Computed values

Crystal, Case, Method, Remark, Result
amorphous SiO2 with 4.1 OH per nm², "reaction O-H* + MoO2Br2 → O-MoO2Br* + HBr, 1.45 nm² cell, gas at 10 Pa", transition-state theory on r2SCAN+rVV10, this method missed its lab check on sticking probabilities; one patch of a glass that a learned potential made; the slab has a lower form, Arrhenius activation energy of the reaction from the adsorbed state (250 °C) 0.72 eV; log10 of the prefactor of the reaction from the adsorbed state in s⁻¹ (250 °C) 12.6; log10 of the rate constant of the reaction from the adsorbed state in s⁻¹ (250 °C) 5.7; log10 of the reverse rate constant in s⁻¹ (250 °C) 10.1; log10 of the reaction probability per collision (250 °C) -4.6
bare Ru(0001), "reaction Hf(MeCp)2Me(OMe) → C14H19HfO* + H* (by C-H scission; Hf(MeCp)2Me(OMe) = methoxo(methyl)bis(methylcyclopentadienyl)hafnium) at a full inhibitor layer of pyridine (bound by pyridine → pyridine*; 2.5 per nm²), 1.57 nm² cell, gas at 10 Pa", transition-state theory on optB88-vdW//r2SCAN+rVV10, "not checked against measurements; the inhibitors move aside, over an unknown barrier; with estimated vibrations", Arrhenius activation energy of the reaction from the adsorbed state (250 °C) 1.29 eV; log10 of the rate constant of the reaction from the adsorbed state in s⁻¹ (250 °C) -2.0; log10 of the reverse rate constant in s⁻¹ (250 °C) 4.1; log10 of the reaction probability per collision (250 °C) -11.8
bare TiN(100) surface, "reaction [C2H3O2]* + MoOCl4 → Cl* + [C2H3O2]MoOCl3* at a full inhibitor layer of acetic acid (bound by AcOH → C2H3O2* + ½ H2; 5.6 per nm²), 1.78 nm² surface unit cell, gas-phase pressure of 10 Pa", transition-state theory on r2SCAN+rVV10, "not checked against measurements; an unconfirmed saddle; each molecule is taken to wait as the bound ion; the adsorbed precursor is ionized, so this holds only at about one per cell; with estimated vibrations", "Arrhenius activation energy of the reaction from the adsorbed state (400 °C) 2.19 eV; log10 of the prefactor of the reaction from the adsorbed state in s⁻¹ (400 °C) 10.9; log10 of the rate constant of the reaction from the adsorbed state in s⁻¹ (400 °C) -5.5; log10 of the forward rate per site in s⁻¹, ignoring the reverse reaction (400 °C) -5.5"
amorphous Al2O3 with 7.2 OH per nm², "reaction [C5H7O2]* + HfCl4 → Cl* + [C5H7O2]HfCl3* at a full inhibitor layer of acetylacetone (enol) (bound by Hacac + OH* → C5H7O2* + H2O; 3.6 per nm²), 1.11 nm² cell, gas at 10 Pa", transition-state theory on ωB97M-V//r2SCAN+rVV10, not checked against measurements; an unconfirmed saddle; one patch of a glass that a learned potential made; the slab has a lower form; with estimated vibrations, Arrhenius activation energy of the reaction from the adsorbed state (250 °C) 1.32 eV; log10 of the rate constant of the reaction from the adsorbed state in s⁻¹ (250 °C) 0.4; log10 of the reaction probability per collision (250 °C) -0.8
"amorphous Si3N4 film surface with NH2 and NH site densities of 4.3 and 4.3 nm⁻², respectively", "reaction [C5H7O2]* + Hf(MeCp)2Me(OMe) → Me* + [C5H7O2]Hf(MeCp)2(OMe) (Hf(MeCp)2Me(OMe) = methoxo(methyl)bis(methylcyclopentadienyl)hafnium) at a full inhibitor layer of acetylacetone (enol) (bound by Hacac + NH2* → C5H7O2* + NH3; 3.4 per nm²), 1.16 nm² surface unit cell, gas-phase pressure of 10 Pa", transition-state theory on rev-vdW-DF2//r2SCAN+rVV10, "not checked against measurements; from a constrained structure, not a true saddle; its edge-sharing tetrahedra may be unusually reactive; one patch of a glass that a learned potential made; the slab has a lower form; with estimated vibrations", Arrhenius activation energy of the reaction from the adsorbed state (250 °C) 5.91 eV; log10 of the rate constant of the reaction from the adsorbed state in s⁻¹ (250 °C) -47.1; log10 of the reaction probability per collision (250 °C) -60.0
clean W(110) surface, "reaction C6H18NSi2* + H2O → SiMe3(NHSiMe3) + OH* at a full inhibitor layer of hexamethyldisilazane (bound by SiMe3(NHSiMe3) → Si2C6H18N* + ½ H2; 2.0 per nm²), 1.48 nm² surface unit cell, gas-phase pressure of 10 Pa", transition-state theory on rev-vdW-DF2//r2SCAN+rVV10, r2SCAN+rVV10 missed its lab check on layers' densities and losses; a higher saddle may lie on the way; includes a rearrangement of the surface; some of the layer's molecules broke further as it was packed, Arrhenius activation energy of the reaction from the adsorbed state (250 °C) 0.74 eV; log10 of the rate constant of the reaction from the adsorbed state in s⁻¹ (250 °C) 8.2
clean Cu(111) surface, "reaction Hf(NEtMe)4 → C12H31HfN4* + H* (by C-H scission; Hf(NEtMe)4 = tetrakis(ethylmethylamido)hafnium) at a full inhibitor layer of pyridine (bound by pyridine → C5H4N* + ½ H2; 4.7 per nm²), 1.48 nm² surface unit cell, gas-phase pressure of 10 Pa", transition-state theory on r2SCAN+rVV10, "not checked against measurements; a higher saddle may lie on the way; the inhibitors move aside, over an unknown barrier; with estimated vibrations", Arrhenius activation energy of the reaction from the adsorbed state (250 °C) 2.50 eV; log10 of the prefactor of the reaction from the adsorbed state in s⁻¹ (250 °C) 12.4; log10 of the rate constant of the reaction from the adsorbed state in s⁻¹ (250 °C) -11.7; log10 of the reverse rate constant in s⁻¹ (250 °C) 9.4; log10 of the reaction probability per collision (250 °C) -26.2
amorphous HfO2 surface with an OH density of 6.7 nm⁻², "reaction benzotriazole → C6H4N3* + H* (by N-H scission), 1.19 nm² surface unit cell, gas-phase pressure of 10 Pa", transition-state theory on r2SCAN+rVV10, this method missed its lab check on sticking probabilities; one patch of a glass that a learned potential made, "Arrhenius activation energy of the reaction from the adsorbed state (250 °C) 0.02 eV; log10 of the prefactor of the reaction from the adsorbed state in s⁻¹ (250 °C) 12.7; log10 of the rate constant of the reaction from the adsorbed state in s⁻¹ (250 °C) 12.5; log10 of the forward rate per site in s⁻¹, ignoring the reverse reaction (250 °C) 4.3"
amorphous InGaZnO4 surface with an OH density of 6.9 nm⁻², "reaction O-H* + Ru(tmm)(CO)3 → O-Ru(CO)3(tmm·H)* (Ru(tmm)(CO)3 = tricarbonyl(trimethylenemethane)ruthenium), 1.16 nm² surface unit cell, gas-phase pressure of 10 Pa", transition-state theory on r2SCAN+rVV10, this method missed its lab check on sticking probabilities; a lower path may exist; one patch of a glass that a learned potential made; the saddle may be that of another motion; the slab has a lower form, "Arrhenius activation energy of the reaction from the adsorbed state (250 °C) 1.09 eV; log10 of the prefactor of the reaction from the adsorbed state in s⁻¹ (250 °C) 12.4; log10 of the rate constant of the reaction from the adsorbed state in s⁻¹ (250 °C) 2.0; log10 of the reverse rate constant in s⁻¹ (250 °C) 3.0; log10 of the forward rate per site in s⁻¹, ignoring the reverse reaction (250 °C) -4.2"